{"compound": "theta-Al2O3", "space_group": "C2/m", "system": "Hf on Al's site next to Si on Al's site, charge -1, spin 1/2, on the Al site with 4 O at a mean 1.77 Å and the Al site with 6 O at a mean 1.93 Å, about Cs symmetry, nucleus: O with 3 Al at 1.78 to 1.82 Å, 3.31 Å from the atom with the most spin", "method": "PBEsol on HSE06 geometries", "a_iso(¹⁷O) [MHz]": -105, "¹⁷O anisotropic hfi parameter (A∥ − a)/2 [MHz]": -10.0, "quadrupolar coupling constant χ of oxygen-17 [MHz]": 3.21, "atomic spin population (Voronoi partitioning) [electrons]": 0.081}
{"compound": "baddeleyite-type hafnia", "system": "Ag_Hf center, charge 0, spin 1/2, about C1 symmetry, nucleus: O with 3 Hf at 2.06 to 2.16 Å and 1 O at 2.36 Å, 2.36 Å from the atom with the most spin", "method": "HSE06", "a_iso(¹⁷O) [MHz]": -35.1, "¹⁷O anisotropic hfi parameter (A∥ − a)/2 [MHz]": -30.2, "quadrupolar coupling constant χ of oxygen-17 [MHz]": -2.33, "electric field gradient asymmetry parameter": 0.46, "atomic spin population (Voronoi partitioning) [electrons]": 0.178, "PAW-sphere s spin population of the atom [electrons]": 0.006}